Simulation summary

crystal & symmetry & case & theory & result \\
\hline
monoclinic LiHo$_3$Ge$_2$O$_8$F$_2$ & C2/c, No. 15 & Zr atom occupying a Ho lattice site (ZrHo), site (0.12, 0.29, 0.15), multiplicity 8, Wyckoff letter f & r²SCAN with HSE06 band edges & unpaired electrons outside 4f shells (charge +1) 0.00; unpaired electrons outside 4f shells (charge 0) 1 \\
tetragonal BeP$_2$ & P4$_1$2$_1$2, No. 92 & (111) surface plane, top layer half a plane of Be, then BeP, from the bulk band edges & HSE06 hybrid DFT & ionization potential 6.02 eV \\
Ge & - & P–Al defect pair (PGe–AlGe) & r2SCAN meta-GGA & lowest energy found relative to the nearest pair (charge 0, 4.01 Å apart) 0.42 eV; lowest energy found relative to the nearest pair (charge 0, 4.71 Å apart) 0.48 eV; lowest energy found relative to the nearest pair (charge 0, 5.68 Å apart) 0.50 eV \\
monoclinic Cu$_2$CdSiSe$_2$S$_2$ & C2, No. 5 & In atom occupying a Cd lattice site (InCd) & r²SCAN with HSE06 band edges & unpaired electrons (charge +1) 0.00; unpaired electrons (charge 0) 1; unpaired electrons (charge -1) 0.00 \\